Task: estimate the r2SCAN+rVV10 result for tetragonal (P42/nmc) Hf0.5Zr0.5O2 with V on 12.5% of the cation sites and compensating vacancies on 3.12% of the cation sites (stress-free, one quasi-random Zr14Hf13V4O64 cell) (remark: not checked against measurements; the tetragonal cell is distorted, and is tetragonal only on average).
Answer: average high-frequency dielectric constant ε$_{∞}$ 5.09

Task: estimate the r2SCAN+rVV10 result for HfO$_{2}$ (polar orthorhombic Pca2₁) doped with Er on 18.8% of the cation sublattice and charge-balanced by vacancies on 4.69% of O sites (zero stress, one Hf$_{26}$Er$_{6}$O$_{61}$ special quasirandom structure (SQS)) (remark: not checked against measurements; the polar phase is strongly distorted).
Answer: average high-frequency dielectric constant ε$_{∞}$ 4.56

Task: estimate the r²SCAN result for monoclinic ZrO$_{2}$, space group P21/c, with La on 3.12% and Nb on 3.12% of cation sites (zero stress, one Zr$_{30}$LaNbO$_{64}$ special quasirandom structure (SQS)) (remark: not checked against measurements).
Answer: average high-frequency dielectric constant ε$_{∞}$ 4.90

Q: What does PBEsol give for tetragonal HfO$_{2}$ (P42/nmc) with Si on 12.5% of cation sites in a layer-by-layer filling of adjacent cation planes normal to the polar phase's b axis (variable-cell relaxation to zero stress, Hf$_{28}$Si$_{4}$O$_{64}$ supercell) (remark: not checked against measurements)?
A: The average high-frequency dielectric constant ε$_{∞}$ is 5.02.

Q: What does LDA give for t-phase ZrO$_{2}$ (P42/nmc) with 12.5% La (cation-site basis) and 3.12% compensating O vacancies (O-site basis) (Zr$_{28}$La$_{4}$O$_{62}$ SQS supercell, one configuration, matched to the polar phase's (111) plane at -2% biaxial strain, own lowest-energy orientation) (remark: not checked against measurements; the tetragonal cell is distorted, and is tetragonal only on average)?
A: The average high-frequency dielectric constant ε$_{∞}$ is 5.45.

Q: What does LDA give for t-phase ZrO$_{2}$ (P42/nmc) with 6.25% Ga (cation-site basis) and 1.56% compensating O vacancies (O-site basis) (Zr$_{30}$Ga$_{2}$O$_{63}$ SQS supercell, one configuration, matched to the polar phase's (111) plane at -1% biaxial strain, own lowest-energy orientation) (remark: not checked against measurements)?
A: The average high-frequency dielectric constant ε$_{∞}$ is 5.49.

Q: What does r²SCAN give for t-phase ZrO$_{2}$ (P42/nmc) with 12.5% Ga (cation-site basis) and 3.12% compensating O vacancies (O-site basis) (Zr$_{28}$Ga$_{4}$O$_{62}$ SQS supercell, one configuration, matched to the polar phase's (001) plane at 0% biaxial strain, own lowest-energy orientation) (remark: not checked against measurements; the tetragonal cell is distorted, and is tetragonal only on average)?
A: The average high-frequency dielectric constant ε$_{∞}$ is 4.87.

Q: What does LDA give for Hf$_{0.5}$Zr$_{0.5}$O$_{2}$ (T phase, P42/nmc symmetry) (Hf$_{16}$Zr$_{16}$O$_{64}$ SQS supercell, one configuration, matched to the polar phase's (101) plane at +2% biaxial strain, own lowest-energy orientation) (remark: not checked against measurements; the tetragonal cell is distorted, and is tetragonal only on average)?
A: The average high-frequency dielectric constant ε$_{∞}$ is 5.34.

Task: estimate the PBEsol result for polar orthorhombic Hf$_{0.5}$Zr$_{0.5}$O$_{2}$ (space group Pca2_1) with 12.5% of the cations replaced by In and 12.5% by Ta (zero stress, one Hf$_{12}$Zr$_{12}$In$_{4}$Ta$_{4}$O$_{64}$ special quasirandom structure (SQS)) (remark: not checked against measurements).
Answer: average high-frequency dielectric constant ε$_{∞}$ 5.41

Task: estimate the PBEsol result for Sc,F-codoped polar orthorhombic HfO$_{2}$ (Pca2₁) with Sc on 3.12% of cation sites and F on 1.56% of anion sites (zero stress, one Hf$_{31}$ScO$_{63}$F special quasirandom structure (SQS)) (remark: not checked against measurements).
Answer: average high-frequency dielectric constant ε$_{∞}$ 5.10

Q: What does HSE06 give for Pca2_1 Hf$_{0.5}$Zr$_{0.5}$O$_{2}$:Nb with 12.5% Nb and 3.12% charge-compensating vacancies, both on the cation sublattice (zero stress, one Zr$_{14}$Hf$_{13}$Nb$_{4}$O$_{64}$ special quasirandom structure (SQS)) (remark: not checked against measurements)?
A: The average high-frequency dielectric constant ε$_{∞}$ is 4.65.

Task: estimate the r²SCAN result for polar orthorhombic HfO$_{2}$ (space group Pca2_1) with 3.12% of the cations replaced by Ba and 6.25% by Nb (zero stress, one Hf$_{29}$Nb$_{2}$BaO$_{64}$ special quasirandom structure (SQS)) (remark: not checked against measurements).
Answer: average high-frequency dielectric constant ε$_{∞}$ 4.82

Task: estimate the r2SCAN+rVV10 result for polar orthorhombic Hf$_{0.5}$Zr$_{0.5}$O$_{2}$ (space group Pca2_1) with 6.25% of the cations replaced by Ga and 6.25% by Ta (zero stress, one Hf$_{14}$Zr$_{14}$Ga$_{2}$Ta$_{2}$O$_{64}$ special quasirandom structure (SQS)) (remark: not checked against measurements).
Answer: average high-frequency dielectric constant ε$_{∞}$ 4.92

Q: What does LDA give for P42/nmc HfO$_{2}$ containing 6.25 cation% Y, 3.12 cation% Si and compensating vacancies on 1.56% of O sites (zero stress, one Hf$_{29}$Y$_{2}$SiO$_{63}$ special quasirandom structure (SQS)) (remark: not checked against measurements)?
A: The average high-frequency dielectric constant ε$_{∞}$ is 5.09.

Task: estimate the PBEsol result for polar orthorhombic (Pca21) HfO2 with Si on 6.25% of the cation sites and Ce on 6.25% of the cation sites (stress-free, one quasi-random Hf28Si2Ce2O64 cell) (remark: not checked against measurements).
Answer: average high-frequency dielectric constant ε$_{∞}$ 5.21

Task: estimate the HSE06 result for monoclinic HfO$_{2}$, space group P21/c, with Sc on 6.25% and Ta on 6.25% of cation sites (zero stress, one Hf$_{28}$Sc$_{2}$Ta$_{2}$O$_{64}$ special quasirandom structure (SQS)) (remark: not checked against measurements).
Answer: average high-frequency dielectric constant ε$_{∞}$ 4.31